First-principles data

compound, system, theory, remark, result
reaction Al(CH3CH(CH2)CH3)(Cp)* → Al(Cp)* + CH3CH(CH2)CH3* on Al-terminated Al3Ti(110), -, rev-vdW-DF2, this method puts whole depositions too far uphill, reaction energy for separately adsorbed reactants and products 0.06 eV
polar orthorhombic (Pca21) Hf0.5Zr0.5O2 with Gd on 6.25% of the cation sites and compensating vacancies on 1.56% of the O sites, "(001) film at -1% biaxial strain, one quasi-random Hf15Zr15Gd2O63 cell, single domain, axis 1 the long one and 3 along the polarization as counted from fluorite", r2SCAN+rVV10, not checked against measurements, C11 406 GPa; C22 384 GPa; C33 389 GPa; C23 133 GPa; C13 129 GPa; C12 172 GPa
clean (0001) surface of cobalt, "HfCl4 adsorbed on a full inhibitor layer of 3-hexyne (bound by hexyne → C6H9* + ½ H2; 3.4 per nm²), less one molecule per cell,, 1.47 nm² of surface per supercell", transition-state theory on r2SCAN+rVV10, not checked against measurements; with estimated vibrations, "Arrhenius activation energy Ea,des for desorption of the intact molecule, T = 250 °C 0.55 eV; log₁₀ of the Arrhenius prefactor for desorption of the intact molecule, in s⁻¹, at 250 °C 16.5; decadic logarithm of the molecular desorption rate constant in s⁻¹ at 150 °C 9.9; decadic logarithm of the molecular desorption rate constant in s⁻¹ at 250 °C 11.2; decadic logarithm of the molecular desorption rate constant in s⁻¹ at 350 °C 12.0"
a-SiO2 (4.1 OH/nm²), "reaction O-H* + Ru(tmm)(CO)3 → O-Ru(CO)3(tmm·H)* (Ru(tmm)(CO)3 = tricarbonyl(trimethylenemethane)ruthenium) at a full inhibitor layer of trimethoxy(propyl)silane (bound by Si(nPr)(OMe)3 + H* → SiC5H13O2* + CH4O; 2.8 per nm²), 1.45 nm² surface unit cell, gas-phase pressure of 10 Pa", transition-state theory on HSE06-D3(BJ)//r2SCAN+rVV10, "not checked against measurements; an upper limit; from a constrained structure, not a true saddle; one patch of a glass that a learned potential made; the slab has a lower form; the true top may be higher; with estimated vibrations", decadic logarithm of the rate coefficient in s⁻¹ for reaction out of the adsorbed state at 250 °C -10.1
the reaction CHCCC* → CHC* + C2* on Mo(321), -, RPBE//rev-vdW-DF2, not checked against measurements, reaction energy for separately adsorbed reactants and products -0.84 eV
B20 CoSi, -, HSE, "not checked against measurements; this method has a lower state, which isn't used", AFS (sum of spin-up and spin-down) 0.949 Å⁻²; ⟨vF⟩ 2.21 ×10⁵ m/s; N(EF) 0.0431 states/(eV atom)
bare (0001) surface of α-Al2O3, "O atom (bonded to C and Ti) of intact adsorbed Ti(OiPr)4, θ = 0.73 nm⁻²", r2SCAN ΔSCF on r2SCAN+rVV10 geometries, not checked against measurements, core-level O 1s binding-energy shift (relative to O bonded to C and Ti in gaseous Ti(OiPr)4) -0.32 eV; initial-state part of the O 1s shift (relative to O bonded to C and Ti in gaseous Ti(OiPr)4) 0.85 eV; final-state (screening) part of the O 1s shift (relative to O bonded to C and Ti in gaseous Ti(OiPr)4) -1.17 eV
Si-I, "Co at an interstitial site adjacent to substitutional C, charge 0, C2v symmetry, local vibrational mode: the highest of 3 found about its light atoms", r²SCAN, further local modes may be missing, "harmonic vibrational wavenumber 636 cm-1; harmonic vibrational frequency (64-site supercell, single k-point) 634 cm-1; harmonic frequency with ¹³C substituted for ¹²C at the defect C atom 616 cm-1; harmonic frequency with one ²⁸Si atom 1.98 Å from the defect's C replaced by ³⁰Si 634 cm-1"
unsupported ultrathin film of rutile-phase SnO2 (P42/mnm) consisting of 2 cation planes parallel to (100), without adsorbed species, LDA on r2SCAN+rVV10 geometries, not checked against measurements, surface formation energy (mean of both faces) 1.5 J m⁻²; total energy referenced to the bulk rutile structure (space group P42/mnm) 1446.7 meV per cation; vacuum-level difference ΔE_vac between the two sides (absolute value) 0.00 eV
corundum-type Ga2O3, F at an interstitial site, G₀W₀@r2SCAN + r2SCAN relaxation energies, a lower state may be missing; a charge may not be stable; the host's gap may be too narrow; the carriers probably lie mostly on the host's atoms; the guest may have taken a host atom's site; not converged with the cell's size; not checked against measurements, (2+/3+) triple donor level above the valence band 1.22 eV; (+/2+) double donor level above the valence band 0.63 eV
aqueous cleavage of the Hf-O bond of Hf(OH)3-OAl(OH)2(H2O) (a cluster model of doped or mixed HfO2) by OH⁻, "hydrolysis reaction, 3 additional explicit waters, etchant concentration 1 mol/L", ωB97M-V/SMD//B3LYP-D4, "this method missed its lab check; the metal has fewer neighbors than in many solids, so may react far more easily than its film; the metal may hold too few waters; ωB97M-V's barriers on metals are below measured ones; forms with a further bridge, which can be much lower, were left out", gas-phase electronic contribution to ΔG‡ at 25 °C 78.5 kJ mol⁻¹; continuum solvation contribution to the Gibbs energy of activation at 25 °C -32.3 kJ mol⁻¹; zero-point energy contribution to the Gibbs free energy of activation at 25 °C -1.6 kJ mol⁻¹; thermal enthalpy contribution to ΔG‡ at 25 °C -2.6 kJ mol⁻¹; entropy correction (-TΔS) to the Gibbs activation energy at 25 °C 4.6 kJ mol⁻¹
aqueous [Co(C2H3N)(H2O)5]²⁺ ion, "octahedral, quartet, ligand bound by 1 N; ligand, in any protonation state: acetonitrile", ωB97M-V/SMD//B3LYP-D4 with no outer waters, -, Wiberg bond order of the Co–N bond to the ligand 0.21; minimum cobalt–water Wiberg bond index 0.15; maximum cobalt–water bond order (Wiberg) 0.16